Calculated properties

In2Ge2Te (I41/amd), (101) surface; r2SCAN+rVV10; E_vac − E_F: 4.35 eV
NaNi4O8 (Cmcm); r2SCAN; B_0: 66 GPa